First-principles data

Task: estimate the DFT-r2SCAN result for CaCo2AsP (I4mm).
Answer: density of states within about 0.2 eV of the Fermi level 0.462 states/eV per atom, spin polarisation near the Fermi level 21.59 % and largest spin moment on one atom 0.727 μB

Task: estimate the MS-PBEl result for GaTi3 (I4/mmm, tetragonal).
Answer: density of states within about 0.2 eV of the Fermi level 0.876 states/eV per atom and mean Fermi velocity 2.631 10⁵ m/s